DFT results

We ran HSE on hexagonal BaZn(CO$_3$)F$_2$ (P6$_3$/m) and found that its calculated band-gap energy is 7.15 eV. When tetragonal NbSiSb (P4/nmm) is calculated with r²SCAN, the calculated band-gap energy is 0.00 eV. When rhombohedral Li$_2$IBr (R-3m) is calculated with HSE, the calculated band-gap energy is 4.67 eV. We ran r2SCAN+U on Mn2Cr5O12 (P-1) and found that its calculated band-gap energy is 0.12 eV. We ran HSE on tetragonal Be$_2$BPN$_4$ (I-42m) and found that its calculated band-gap energy is 4.82 eV. We ran HSE on rhombohedral CuSbF$_6$ (R-3) and found that its calculated band-gap energy is 0.79 eV. When orthorhombic Ga$_4$SeS$_5$ (Pmm2) is calculated with HSE, the calculated band-gap energy is 1.82 eV. We ran evGW0 on rhombohedral K$_4$BeP$_2$ (R-3m) and found that its calculated band-gap energy is 2.64 eV.